Li3AgF4 in Im-3m by SevenNet-0 (machine-learned potential) (remark: doubtful: the cell and its end members may not have kept one structure) -> mixing energy relative to AgF and LiF in the Pm-3m structure 139.8 meV atom⁻¹